Calculated properties

| formula | space group | system | theory | result |
|---|---|---|---|---|
| GeSi3 | P3m1 | biaxially strained by +2% in the (10-10) plane, cell otherwise fixed | Tersoff (force field) | strain-induced change in total energy 10.90 meV per atom; mean in-plane stress (negative in compression) 4.064 GPa |
| In2GaSe3 | C2/m | -4.5% biaxial strain in the (001) plane, other dimensions held | PBE+D3(BJ) | strain-induced change in total energy 46.15 meV per atom; mean in-plane stress (negative in compression) -7.182 GPa |
| Li2TeO3 (lithium tellurite) | Cc | (100)-plane biaxial strain: -1% | PET-OMat-S (machine-learned potential) | strain-induced change in total energy 0.587 meV per atom; mean in-plane stress (negative in compression) -0.721 GPa |
| zinc-blende AlAs | F-43m | +1.5% biaxial strain in the (001) plane | GGA-PBE | strain-induced change in total energy 3.372 meV per atom; mean in-plane stress (negative in compression) 1.527 GPa |
| Ti2NbVSi4 | Pmmm | biaxially strained by +3% in the (001) plane, cell otherwise fixed | PET-MAD-S 1.6 (machine-learned potential) | strain-induced change in total energy 21.56 meV per atom; mean in-plane stress (negative in compression) 7.526 GPa |
| SnGe8Si | Cm | biaxially strained by +3% in the (001) plane, cell otherwise fixed | GGA-PBEsol | strain-induced change in total energy 19.40 meV per atom; mean in-plane stress (negative in compression) 4.109 GPa |
| SrAl2ZrO6 | Imm2 | +1.6% biaxial strain in the (001) plane, other dimensions held | rigid-ion Morse (force field) | strain-induced change in total energy 6.305 meV per atom; mean in-plane stress (negative in compression) 5.771 GPa |
| GaAlN2 | Cm | (100)-plane biaxial strain: +1% | GGA-PBEsol | strain-induced change in total energy 2.418 meV per atom; mean in-plane stress (negative in compression) 3.623 GPa |
| Pb2HfTiO6 | Fm-3m | (001)-plane biaxial strain: +1% | MACE-MPA-0 (machine-learned potential) | strain-induced change in total energy 2.609 meV per atom; mean in-plane stress (negative in compression) 3.062 GPa |
| PdPtSi2 | Pmn2_1 | (001)-plane biaxial strain: +1% | PET-OMAD-S (machine-learned potential) | strain-induced change in total energy 1.926 meV per atom; mean in-plane stress (negative in compression) 2.210 GPa |
| CoAg2Cu2 | R3m | biaxially strained by +1.5% in the (0001) plane, cell otherwise fixed | EAM (force field) | strain-induced change in total energy 5.488 meV per atom; mean in-plane stress (negative in compression) 4.017 GPa |
| SnSi4C5 | P3m1 | -3% [1-100] uniaxial strain | GGA-PBE | strain-induced change in total energy 12.98 meV per atom; σ_uniaxial (tensile > 0) -11.75 GPa |